First-principles data

[DFT (r2SCAN)] La₃Ag₄Sn₄ (space group Immm): La 5d partial density of states at the Fermi level per eV per La atom = 0.41, La 4f partial density of states at the Fermi level per eV per La atom = 0.047, Ag 4d partial density of states at the Fermi level per eV per Ag atom = 0.046, Sn 5s partial density of states at the Fermi level per eV per Sn atom = 0.012, Sn 5p partial density of states at the Fermi level per eV per Sn atom = 0.23